First-principles data

## PtSe2, Cl substituting for Se in a sheet, 4.17% Cl
optPBE-vdW results
work function: 4.8 eV

## monoclinic Ba$_{5}$Se$_{2}$S$_{2}$Te [Cm]
PBE0 results
calculated band gap: 3.4 eV

## Bi2Se3O10 [C2/c], Sb substituting for Se (3-fold site), 1 in 6
r²SCAN+D3(BJ)-ATM results
calculated widest gap near the Fermi level: 1.883 eV
calculated gap between filled and empty levels: 0.727 eV

## tetragonal TiAu$_{2}$ [I4/mmm], Pb-for-Au substitution ($\mathrm{Pb_{Au}}$), substituted fraction x = 1/18
DFT (PBEsol) results
density of states within about 0.4 eV of the Fermi level: 0.829 states/eV per atom
spin polarisation near the Fermi level: 25.60 %
net spin moment of the cell: 4.637 μB
largest spin moment on one atom: 0.709 μB

## monoclinic Cd$_{2}$Hg$_{3}$S$_{2}$Se$_{3}$ [Cm]
CAM-B3LYP results
remark: doubtful: it includes the strain energy of another functional's geometry
energy of mixing from Cd5S2Se3 and Hg5S2Se3 in the Cm structure: 25.73 meV/atom

## Ir3Si [I4/mcm]
mBEEF results
density of states within about 0.2 eV of the Fermi level: 0.554 states/eV per atom

## monoclinic ZrSe$_{3}$ [P2$_{1}$/m], Bi-for-Se substitution ($\mathrm{Bi_{Se}}$) (site 3 of 3), dopant: Bi, 16.7%
HSE06+D3(BJ) results
calculated gap between filled and empty levels: 0.000 eV

## (11-20)-oriented rhombohedral Zr$_{3}$NbN$_{4}$ surface [R-3m], thickness t = 6.4 Å
hybrid DFT (HSE06) results
calculated band gap: 0.0 eV